Within r2SCAN0, layered antiperovskite Li7O2Br3 is found to have an E_form of -1.89 eV per atom.
Within r2SCAN, MnIrSi in Pnma is found to have an E_form of -0.71 eV per atom.
ErPt2Sn in P63/mmc was studied in r2SCAN, where its E_form equals -1.10 eV per atom.
ReCoBe in Imma was studied in r2SCAN, where its E_form equals -0.21 eV per atom.